SnS2 (tin(IV) sulfide), nanosheet by HSE06@PBE => ionization potential 7.4 eV
HfSn2S3Se3, sheet by DFT-LDA (remark: doubtful) => ionization potential 6.4 eV
SSeSn, nanosheet, +1% in-plane biaxial strain by GGA-PBEsol (remark: doubtful) => ionization potential 6.4 eV
Ga4SeS3, sheet, +1.6% uniaxial strain in its plane, at right angles to a shortest lattice vector, other dimensions held by r2SCAN+D3(BJ) (remark: doubtful) => ionization potential 6.4 eV
PdS2, sheet by WC => ionization potential 5.6 eV
ordered Sn0.5Ge0.5Bi2Te4, nanosheet, +3.6% in-plane biaxial strain by GGA-PBE => ionization potential 5.2 eV
ordered In0.5Ga0.5Se, nanosheet, -0.75% in-plane biaxial strain by GGA-PBEsol (remark: doubtful) => ionization potential 5.8 eV
In6Se5S, sheet by GGA-PBEsol => ionization potential 6.1 eV
ordered HfSeTe0.25S0.75, nanosheet by GGA-PBE (remark: doubtful) => ionization potential 5.4 eV
ordered CdS0.5Se0.5, nanosheet by HSE06@PBE (remark: doubtful) => ionization potential 5.3 eV
ordered GeSe0.5Te0.5, nanosheet, +1% in-plane biaxial strain by DFT-LDA => ionization potential 4.6 eV
Sn2S3Se, sheet by GGA-PBEsol (remark: doubtful) => ionization potential 6.1 eV